{"compound": "Y6ZnGeN8", "space_group": "P-42m", "system": "neutral Ge interstitial, 32-atom cell, from the pure elements", "method": "DFT (r2SCAN)", "E_form [eV]": -0.22}
{"compound": "Rb4TlF5", "space_group": "#79", "system": "neutral v_F center (6-fold site), 40-atom supercell, referenced to the pure elements", "method": "DFT-PBEsol", "E_form [eV]": 5.52}